Q: What does binary-encounter-Bethe (BEB) theory on Hartree-Fock orbitals with an ωB97M-V threshold give for gaseous TaBr5 (name: tantalum pentabromide) (remark: not checked against measurements; Hartree-Fock's electronic state may differ from DFT's)?
A: The total electron-impact ionization cross section at 12 eV is 0.824 Å², the total electron-impact ionization cross section at 15 eV is 3.94 Å², the total electron-impact ionization cross section at 20 eV is 10.1 Å², the total electron-impact ionization cross section at 30 eV is 17.2 Å², the total electron-impact ionization cross section at 50 eV is 22.1 Å² and the total electron-impact ionization cross section at 70 eV is 22.6 Å².

Task: estimate the binary-encounter-Bethe (BEB) theory on Hartree-Fock orbitals with an ωB97M-V threshold result for gaseous RhH2F (name: fluorodihydridorhodium) (remark: not checked against measurements; Hartree-Fock's electronic state may differ from DFT's; a species has a lower, rearranged form).
Answer: total electron-impact ionization cross section at 12 eV 0.149 Å², total electron-impact ionization cross section at 15 eV 0.677 Å², total electron-impact ionization cross section at 20 eV 2.17 Å², total electron-impact ionization cross section at 30 eV 4.36 Å², total electron-impact ionization cross section at 50 eV 6.27 Å² and total electron-impact ionization cross section at 70 eV 6.88 Å²

Q: What does binary-encounter-Bethe (BEB) theory on Hartree-Fock orbitals with an ωB97M-V threshold give for gaseous CHF2CF2 (name: 1,1,2,2-tetrafluoroethyl radical) (remark: not checked against measurements)?
A: The total electron-impact ionization cross section at 12 eV is 0.0750 Å², the total electron-impact ionization cross section at 15 eV is 0.194 Å², the total electron-impact ionization cross section at 20 eV is 0.624 Å², the total electron-impact ionization cross section at 30 eV is 2.55 Å², the total electron-impact ionization cross section at 50 eV is 5.08 Å² and the total electron-impact ionization cross section at 70 eV is 6.26 Å².

Q: What does binary-encounter-Bethe (BEB) theory on Hartree-Fock orbitals with an ωB97M-V threshold give for gaseous SnF2Br2 (name: dibromodifluorotin) (remark: not checked against measurements)?
A: The total electron-impact ionization cross section at 12 eV is 0.0410 Å², the total electron-impact ionization cross section at 15 eV is 1.12 Å², the total electron-impact ionization cross section at 20 eV is 3.64 Å², the total electron-impact ionization cross section at 30 eV is 7.43 Å², the total electron-impact ionization cross section at 50 eV is 10.6 Å² and the total electron-impact ionization cross section at 70 eV is 11.4 Å².

Task: estimate the binary-encounter-Bethe (BEB) theory on Hartree-Fock orbitals with an ωB97M-V threshold result for gaseous SO(OH)2 (name: sulfurous acid) (remark: not checked against measurements).
Answer: total electron-impact ionization cross section at 12 eV 0.0720 Å², total electron-impact ionization cross section at 15 eV 0.379 Å², total electron-impact ionization cross section at 20 eV 1.44 Å², total electron-impact ionization cross section at 30 eV 3.70 Å², total electron-impact ionization cross section at 50 eV 6.03 Å² and total electron-impact ionization cross section at 70 eV 6.90 Å²

Task: estimate the binary-encounter-Bethe (BEB) theory on Hartree-Fock orbitals with an ωB97M-V threshold result for gaseous ZrCl4(OMe2) (name: tetrachloro(dimethyl ether)zirconium) (remark: not checked against measurements; Hartree-Fock's electronic state may differ from DFT's).
Answer: total electron-impact ionization cross section at 12 eV 0.253 Å², total electron-impact ionization cross section at 15 eV 2.26 Å², total electron-impact ionization cross section at 20 eV 7.46 Å², total electron-impact ionization cross section at 30 eV 14.8 Å², total electron-impact ionization cross section at 50 eV 20.9 Å² and total electron-impact ionization cross section at 70 eV 22.3 Å²

Task: estimate the binary-encounter-Bethe (BEB) theory on Hartree-Fock orbitals with an ωB97M-V threshold result for gaseous BMe2(OEt) (name: ethoxydimethylborane) (remark: not checked against measurements).
Answer: total electron-impact ionization cross section at 12 eV 0.184 Å², total electron-impact ionization cross section at 15 eV 1.00 Å², total electron-impact ionization cross section at 20 eV 4.08 Å², total electron-impact ionization cross section at 30 eV 8.89 Å², total electron-impact ionization cross section at 50 eV 13.1 Å² and total electron-impact ionization cross section at 70 eV 14.2 Å²

Q: What does binary-encounter-Bethe (BEB) theory on Hartree-Fock orbitals with an ωB97M-V threshold give for gaseous GaClBr2 (name: dibromochlorogallium) (remark: not checked against measurements)?
A: The total electron-impact ionization cross section at 12 eV is 0.131 Å², the total electron-impact ionization cross section at 15 eV is 1.92 Å², the total electron-impact ionization cross section at 20 eV is 5.32 Å², the total electron-impact ionization cross section at 30 eV is 9.42 Å², the total electron-impact ionization cross section at 50 eV is 12.5 Å² and the total electron-impact ionization cross section at 70 eV is 12.9 Å².